Computed values

Q: What does phonons at Γ and the response to a field (r2SCAN) give for SSe2 [P2_1/c] (temperature: 900, bands: hse06, carriers: electrons, doping: 19)?
A: The static permittivity, as AMSET was given it is 6.0 and the polar phonon's effective energy is 7 meV.

Task: estimate the HSE06 result for RbAl3GeSb2 [C2/c].
Answer: calculated band gap 0.33 eV

Task: estimate the HSE06 result for AuCs8In5Tl6 [P6_3/m].
Answer: calculated least direct gap 0.92 eV and calculated band gap with spin-orbit coupling 0.56 eV

Task: estimate the r2SCAN result for NbMo2Al [P42/mmc].
Answer: magnetic moment 0.00 μB per atom